Calculated properties

compound	space group	measured	functional	result
TiMoSSe3	P3m1	-	PBE+D3(BJ)	density 5.825 g/cm³; mean distance to the nearest neighbour 2.497 Å; lattice constant a 3.316 Å; lattice constant c 12.36 Å; mean distance from the Ti site to its 6 nearest neighbours 2.529 Å
Ta5VC4	P-3m1	-	GGA-PBEsol	density 13.22 g/cm³; mean distance to the nearest neighbour 2.141 Å; lattice constant a 3.081 Å; lattice constant c 15.34 Å; mean distance from the Ta site to its first shell of neighbours 2.162 Å
Ni6GaSi2	P-62m	-	GGA-PBEsol	density 8.087 g/cm³; mean distance to the nearest neighbour 2.348 Å; lattice constant a 6.529 Å; lattice constant c 2.659 Å; mean distance from the Ga site to its 6 nearest neighbours 2.381 Å
NbTi₃Si₄	Pmmm, no. 47	-	r2SCAN meta-GGA	density 4.908 g/cm³; mean distance to the nearest neighbour 2.609 Å; lattice constant a 3.580 Å; lattice constant b 3.795 Å; lattice constant c 8.687 Å; mean distance from the Nb site to its 12 nearest neighbours 2.795 Å
BaCaRu₂O₆	I-42m, no. 121	-	DFT-LDA	density 6.781 g/cm³; mean distance to the nearest neighbour 2.057 Å; lattice constant a 5.520 Å; lattice constant c 7.642 Å; mean distance from the Ba site to its 4 nearest neighbours 2.595 Å
CuAl	Pm-3m, no. 221	CuAl (body-centered orthorhombic): density = 5.13 g/cm³	GGA-PBEsol	density 5.808 g/cm³; mean distance to the nearest neighbour 2.562 Å; lattice constant a 2.958 Å; mean distance from the Cu site to its 8 nearest neighbours 2.562 Å
CoAuPb4	I422	-	GGA-PBE	density 12.21 g/cm³; mean distance to the nearest neighbour 2.990 Å; lattice constant a 7.160 Å; lattice constant c 5.755 Å; mean distance from the Co site to its 10 nearest neighbours 3.012 Å
Zr₃GeO₈	Pmm2, no. 25	-	GGA-PBEsol	density 5.989 g/cm³; mean distance to the nearest neighbour 1.958 Å; lattice constant a 3.521 Å; lattice constant b 7.058 Å; lattice constant c 5.292 Å; mean distance from the Ge site to its 4 nearest neighbours 1.892 Å